DFT results

Within HSE06 on r²SCAN geometries, an O atom (bonded to 2 In, 1 Ga and 1 Zn; 2.87 Å from the defect) at interstitial H (charge -1; as H on metal; nearest metals Ga at 1.5 Å, Ga at 2.5 Å, Ga at 2.6 Å, Zn at 3.2 Å and Ga at 3.4 Å) in amorphous InGaZnO4 of low density (5.53 g/cm³) (remark: such values missed their lab check; a learned potential made the glass; usually not the lowest form at this charge; includes a lasting rearrangement of the glass) is found to have a C_Q (e²qQ/h) of ¹⁷O of -2.25 MHz.